DFT results

* 4H-silicon carbide, vacancy–hydrogen defect pair (V$_{Si}$–H$_{i}$), 4H polytype, charge -1, spin 1, on the hexagonal site of Si, about C3v symmetry, nucleus: C with 3 Si at 1.83 Å, with the most spin, mean of 3 alike: DD-PBE0 on HSE06 geometries isotropic ¹³C hyperfine coupling constant 54.0 MHz, b(¹³C) (where A∥ = a + 2b) 22.6 MHz, net unpaired spin inside the atomic Voronoi polyhedron 0.504 electrons
* cubic diamond (carbon), divacancy (V2) (V$_{C}$–V$_{C}$), charge +1, spin 1/2, about Cs symmetry, nucleus: C with 4 C at 1.54 to 1.56 Å, 2.43 Å from the atom with the most spin, mean of 2 alike, the lower in isotropic coupling's size of 2 such: r²SCAN on HSE06 geometries (remark: may be spin-contaminated; in a test radical the isotropic part was over 25% off the all-electron value) isotropic ¹³C hyperfine coupling constant 22.9 MHz, b(¹³C) (where A∥ = a + 2b) 2.92 MHz